{"formula": "RbKCl2F12", "sg": "R-3", "xc": "SCAN", "theoretical band-gap energy [eV]": 3.58}
{"formula": "Ni₉Pt₂Mn", "case": "(0001) surface slab, about 12 Å thick ({111} on the underlying cubic axes), with Fe for the outermost Ni", "xc": "HISS", "theoretical band-gap energy [eV]": 0.00}
{"formula": "rhombohedral NbKO₃", "xc": "DD-PBE0", "theoretical band-gap energy [eV]": 3.63}
{"formula": "HfTiAuCu", "sg": "P4mm", "xc": "HISS", "theoretical band-gap energy [eV]": 0.00}
{"formula": "tetragonal AgPdZr(100) slab", "sg": "I4mm", "case": "8.7 Å film", "xc": "DFT-PBEsol", "theoretical band-gap energy [eV]": 0.00}
{"formula": "orthorhombic ordered InP₀.₅As₀.₅(110) slab", "sg": "Pmn2₁", "case": "8.2 Å film", "xc": "optB86b-vdW", "theoretical band-gap energy [eV]": 0.77}
{"formula": "monoclinic Al₃Pd₇(110) slab", "sg": "C2/m", "case": "15.4 Å film", "xc": "DFT-r2SCAN", "theoretical band-gap energy [eV]": 0.00}
{"formula": "tetragonal BiYLa(100) slab", "sg": "I4/mmm", "case": "8.9 Å film", "xc": "HSEsol+SOC", "theoretical band-gap energy [eV]": 0.00}
{"formula": "Sc2MnGe2", "sg": "P4/mbm", "xc": "DFT-r2SCAN", "remark": "not the ground state", "theoretical band-gap energy [eV]": 0.00}
{"formula": "tetragonal ordered AgCl₀.₅Br₀.₅(110) slab", "sg": "I4̄2d", "case": "6.4 Å film", "xc": "DFT-HSE06", "theoretical band-gap energy [eV]": 3.12}
{"formula": "tetragonal InV₂", "sg": "I4/mmm", "xc": "HSE12s", "theoretical band-gap energy [eV]": 0.00}
{"formula": "orthorhombic Zn₂Hg₂CdSe₅", "sg": "Imm2", "xc": "DFT-HSE06", "theoretical band-gap energy [eV]": 0.82}